{"formula": "wurtzite magnesium telluride", "sg": "P63mc", "case": "substitutional bromine on the tellurium site (BrTe), 1 in 18", "xc": "HSE", "remark": "doubtful: the k-mesh, or the interpolation on it, may be too coarse", "calculated widest DOS gap near the Fermi level EF [eV]": 2.675, "total magnetization of the cell [μ_B]": 1, "maximum local spin moment [μ_B]": 0.023, "measured": "undoped MgTe (β, wurtzite, P63mc): band gap = 3.49 eV (direct)"}
{"formula": "Ga3Al3P4Sb2", "sg": "Cm", "xc": "HSE", "calculated widest DOS gap near the Fermi level EF [eV]": 1.452, "calculated E_LUMO − E_HOMO [eV]": 1.452}
{"formula": "PbTi3O7", "sg": "P21/m", "case": "In substituting for Pb, 1 in 4", "xc": "GGA-PBEsol", "remark": "doubtful: the cell isn't fully relaxed", "calculated widest DOS gap near the Fermi level EF [eV]": 2.074, "calculated E_LUMO − E_HOMO [eV]": 0.000}
{"formula": "ordered Cd0.25Hg0.25Zn0.5Se", "sg": "P1", "case": "substitutional indium on the zinc site (InZn) (site 2 of 2), 1 in 8", "xc": "r²SCAN", "calculated widest DOS gap near the Fermi level EF [eV]": 0.541, "calculated E_LUMO − E_HOMO [eV]": 0.000}
{"formula": "hexagonal gallium(III) sulfide", "case": "substitutional tellurium on the gallium site (TeGa) (site 1 of 2), 1 in 12", "xc": "DFT-LDA", "calculated widest DOS gap near the Fermi level EF [eV]": 0.397, "calculated E_LUMO − E_HOMO [eV]": 0.000, "measured": "undoped Ga2S3 (Cc): band gap = 3.2 eV"}
{"formula": "Ag2ZnI4 (silver tetraiodozincate)", "sg": "Pmn21", "case": "substitutional gallium on the zinc site (GaZn), 1 in 4", "xc": "GW (G0W0 from r²SCAN)", "calculated widest DOS gap near the Fermi level EF [eV]": 1.349, "calculated E_LUMO − E_HOMO [eV]": 1.287}
{"formula": "Fr2NaTlCl6", "sg": "Fm-3m", "case": "neutral Tl-on-Na antisite, 40-atom cell", "xc": "DD-PBE0", "remark": "doubtful", "calculated widest DOS gap near the Fermi level EF [eV]": 3.577}
{"formula": "Gd2ZnO4", "sg": "C2/m", "case": "Li substituting for Zn, 1 in 4", "xc": "HSE", "calculated widest DOS gap near the Fermi level EF [eV]": 2.868, "calculated E_LUMO − E_HOMO [eV]": 1.754, "total magnetization of the cell [μ_B]": 55, "maximum local spin moment [μ_B]": 6.927}
{"formula": "stannite copper zinc germanium sulfide", "xc": "HSE12s+SOC", "calculated widest DOS gap near the Fermi level EF [eV]": 1.984, "calculated E_LUMO − E_HOMO [eV]": 1.984, "measured": "band gap = 2.25 eV (stannite, 300 K, direct)"}
{"formula": "Pb7SnS4Se4", "sg": "P2/m", "case": "neutral antisite selenium on the sulfur sublattice (SeS) (site 2 of 3), 32-atom cell", "xc": "HSE", "calculated widest DOS gap near the Fermi level EF [eV]": 0.335, "calculated E_LUMO − E_HOMO [eV]": 0.335}
{"formula": "V4HfTiO10", "sg": "Amm2", "case": "neutral O vacancy (next to 2 Ti and 2 V), 48-atom cell", "xc": "r²SCAN", "calculated widest DOS gap near the Fermi level EF [eV]": 0.292, "calculated E_LUMO − E_HOMO [eV]": 0.292}
{"formula": "indium gallium phosphide In5GaP6", "sg": "C2", "xc": "HSE", "calculated widest DOS gap near the Fermi level EF [eV]": 1.510, "calculated E_LUMO − E_HOMO [eV]": 1.510}